According to HSE, the (110) face of HfV₂O₆ [C2/m, #12] (9.7 Å slab) has a net moment of 0.2 μB per atom. According to GGA-PBEsol, a neutral Mn antisite on the Pt site (MnPt) (5-fold site) in Ba₂MnPt₃Sn₄ [P4̄m2, #115] (30-atom host supercell, chemical potentials taken from the elemental phases) has a defect formation energy of 2.1 eV. At the GGA-PBEsol level, ScSbSe [P4/nmm, #129] (remark: without LO-TO splitting) shows a top optical phonon of 256 cm⁻¹. At the GGA-PBEsol level, rock-salt barium polonide (remark: without LO-TO splitting) shows a top optical phonon of 84 cm⁻¹. At the GGA-PBEsol level, a neutral Ba vacancy (VBa) in BaZrGeO₅ [C2/c, #15] (calculated in a cell of 32 atoms) shows a net spin moment of the cell of 2 μB and a largest spin moment on one atom of 0.427 μB. According to r²SCAN, Zr-site W (WZr) in ZrTiPd [P4/nmm, #129] (1 out of 8) has a substitution energy of 1.3 eV. According to MS1, Ti₂ZrMoSe₃S₅ [Cm, #8] has a density of states within about 0.4 eV of the Fermi level of 0.291 states/eV per atom, a spin polarisation near the Fermi level of 70.38 % and a largest spin moment on one atom of 1.557 μB. At the rev-vdW-DF2 level, AuAg₂ [Fddd, #70] shows a density of states within about 0.4 eV of the Fermi level of 0.289 states/eV per atom. At the r2SCAN+D3(BJ) level, SnSi₃As₄S₄ [P1, #1] shows an energy of formation of -0.3 eV per atom. According to r²SCAN, Pd-site Li (LiPd) in LaPd₂Al₃ [P6/mmm, #191] (1 out of 12) has a lattice constant a of 5.496 Å, a lattice constant c of 4.266 Å, a mean distance from the doped site to its 6 nearest neighbours of 2.704 Å and a change in volume per atom of 0.261 %. At the r2SCAN0 level, α-cristobalite GeO2 [P41212] shows a theoretical widest gap near the Fermi level of 6.664 eV and a theoretical gap between filled and empty levels of 6.664 eV. Measurements on GeO2 (rutile, P42/mnm) find an optical gap of 5.35 eV (direct-allowed transition). According to BEEF-vdW, the (100) face of MgPd₅Zn₂ [I4/mmm, #139] (6.1 Å slab) (remark: doubtful) has a density of states within about 0.2 eV of the Fermi level of 0.324 states/eV per atom.